DFT results

We ran GGA-PBEsol on the B1 yttrium antimonide(001) surface (15.3 Å film) and found that its density of states within about 0.2 eV of the Fermi level is 0.145 states/eV per atom.
We ran r²SCAN on tetragonal rhodium dioxide (RhO<sub>2</sub>) (space group No. 136) and found that its density of states within about 0.2 eV of the Fermi level is 0.613 states/eV per atom.
We ran GGA-PBEsol on a neutral C vacancy (site 3 of 3) in Ti2Ta2C3 (space group R3m) (28-atom cell) (remark: doubtful: the average over energy may be far from the value at the Fermi level itself, and can even change the other way) and found that its density of states within about 0.4 eV of the Fermi level is 0.561 states/eV per atom.
We ran GGA-PBE on the WC-type molybdenum monocarbide(11-20) surface (10.2 Å film) and found that its work function is 4.2 eV. When MoC (phase not stated) is measured, the work function is 3.8 eV.
When a neutral vacancy on the Zr sublattice (V<sub>Zr</sub>) in tetragonal Mo<sub>2</sub>Zr (space group No. 141) (under -0.8% of biaxial strain in the (001) plane, 24-atom cell) is calculated with GGA-PBEsol, the density of states within about 0.4 eV of the Fermi level is 0.859 states/eV per atom.
We ran r²SCAN on a two-dimensional (2D) nanosheet of 3R-tungsten disulphide (space group No. 160) (2 layers) (remark: doubtful) and found that its electron affinity is 3.9 eV.
When rhombohedral Cd<sub>5</sub>S<sub>3</sub>Se<sub>2</sub> (space group No. 160) is calculated with PBE+D2, the calculated widest gap near the Fermi level is 0.647 eV and the calculated gap between filled and empty levels is 0.647 eV.
When a neutral Na vacancy in a sheet of NaTiWO4 (28-atom cell) is calculated with r²SCAN, the density of states within about 0.4 eV of the Fermi level is 0.284 states/eV per atom, the net spin moment of the cell is 1.976 μB and the largest spin moment on one atom is 0.334 μB.